DFT results

DFT (r2SCAN) gives rhodium interstitial in amorphous Al2SiO5 (charge -1, mean over cells' lowest sites) (remark: this method missed its lab check; a learned potential made the glass) a distance from Rh to its nearest atom of 2.05 Å.